formula	space group	case	theory	Seebeck coefficient without doping at 300 K on which both models of scattering agree [μV/K]
Sb2SeCl	R-3m	temperature: 300	DFT-r2SCAN	-61
KLiHg2As2	P-3m1	temperature: 300	DFT-r2SCAN	-4
CaAuSb	F-43m	temperature: 300	DFT-r2SCAN	0
rock-salt LaP	-	temperature: 300	DFT-r2SCAN	-110
cubic LiPbTb3Te3	Pm-3m, #221	temperature: 300	DFT-r2SCAN	0